PBEsol predicts that cadmium zinc selenide (Cd$_3$ZnSe$_4$) (P$\bar{4}$3m) has a calculated minimum direct energy gap of 0.616 eV. rVV10 gives Sn$_5$SSe$_9$ (P3m1) (remark: without LO-TO splitting) a highest-frequency Γ mode without LO–TO splitting of 279 cm⁻¹.